With r2SCAN+rVV10, we obtain for polar orthorhombic (Pca21) HfO2 with Ti on 6.25% of the cation sites ((111) film at 0% biaxial strain, one quasi-random Hf30Ti2O64 cell) a mean net Bader charge of Ti of 2.36 e, a mean net Bader charge of Hf of 2.73 e and a mean net Bader charge of O of -1.35 e.
Calculations on Ti-doped tetragonal Hf0.5Zr0.5O2 (P42/nmc) with 6.25% of the cation sites substituted (clamped to the polar phase's (001) plane at +1% biaxial strain, in its own lowest orientation, one quasi-random Hf15Zr15Ti2O64 cell) with r2SCAN+rVV10 (remark: the tetragonal cell is distorted, and is tetragonal only on average) yield a mean net Bader charge of Ti of 2.34 e, a mean net Bader charge of Hf of 2.73 e, a mean net Bader charge of Zr of 2.69 e and a mean net Bader charge of O of -1.34 e.
With r2SCAN+rVV10, we obtain for polar orthorhombic (Pca21) ZrO2 with Ti on 6.25% of the cation sites ((001) film at -2% biaxial strain, one quasi-random Zr30Ti2O64 cell) a mean net Bader charge of Ti of 2.36 e, a mean net Bader charge of Zr of 2.69 e and a mean net Bader charge of O of -1.33 e.